Computed values

[DFT-r2SCAN] Mn₄AlSiC₂ in No. 187: fractional change in magnetic moment per fractional change in volume = 0.82, bulk modulus −V(∂P/∂V) = 181 GPa
[DFT-r2SCAN] BaCuAs₂O₇ in No. 14: magnetization M = 0.0 μB per atom
[DFT-r2SCAN] Sr₂CuAl₇ in No. 115: volume = 21 Å3/atom
[r2SCAN+rVV10] BaAg₂GeSe₂S₂ in No. 5: Ge–S nearest-neighbor distance = 2.22 angstrom, Ge–Se nearest-neighbor distance = 2.36 angstrom, Ag–S nearest-neighbor distance = 2.52 angstrom, Ag–Se nearest-neighbor distance = 2.55 angstrom, Ba–S nearest-neighbor distance = 3.29 angstrom
[DFT-r2SCAN] C₁₄H₁₅N₃O in No. 4: r²SCAN bandgap excluding SOC = 3.51 eV
[DFT-r2SCAN] Zr6NbAu in I4/mmm: mean atoms-in-molecules (AIM) charge on Zr = 0.41 e, mean atoms-in-molecules (AIM) charge on Nb = -0.59 e, mean atoms-in-molecules (AIM) charge on Au = -1.89 e
[DFT-r2SCAN] AgAu₂Zn₅ in No. 139: mean atoms-in-molecules (AIM) charge on Ag = -0.28 e, mean atoms-in-molecules (AIM) charge on Au = -0.73 e, mean atoms-in-molecules (AIM) charge on Zn = 0.35 e
[r2SCAN+rVV10] K₂Ba₃Br₈ in No. 65: electron DOS mass mde = 4.6 m_e, NC (300 K) = 2.5e+20 cm⁻³, CB1–CB2 separation = 0.33 eV, mh* = 1.6 m_e, density of states effective mass of holes = 2.4 m_e, hole effective density of states (Nv) at 300 K = 9.6e+19 cm⁻³
[DFT-r2SCAN] Zr₂Co₂In in No. 127: modulus of rigidity = 61.1 GPa, E-modulus = 157 GPa, Poisson's ratio = 0.29, mass density = 7.91 g cm⁻³, bulk modulus −V(∂P/∂V) = 122 GPa, universal anisotropy index A^U = 0.32
[DFT-r2SCAN] Ca2AuZn3 in Fmmm: Fermi-level DOS projected onto Ca 3d orbitals (per eV per Ca atom) = 0.50, Fermi-level DOS projected onto Au 5d orbitals (per eV per Au atom) = 0.037, Fermi-level DOS projected onto Zn 3d orbitals (per eV per Zn atom) = 0.005
[r2SCAN+rVV10] CaY₅Te₆ in No. 12 (remark: metallic, and in good metals electrons carry most of the heat): B/G = 2.23, longitudinal sound velocity = 4.15 km s⁻¹, transverse wave speed cT = 2.19 km s⁻¹, Debye-averaged speed of sound = 2.45 km s⁻¹, characteristic Debye temperature Θ = 237 K, κ_min = 0.50 W/m-K
[r2SCAN+rVV10] ScH2Br in R-3m: electron DOS mass mde = 3.1 m_e, NC (300 K) = 1.3e+20 cm⁻³, CB1–CB2 separation = 0.22 eV, mh* = 0.11 m_e, density of states effective mass of holes = 0.30 m_e, hole effective density of states (Nv) at 300 K = 4.1e+18 cm⁻³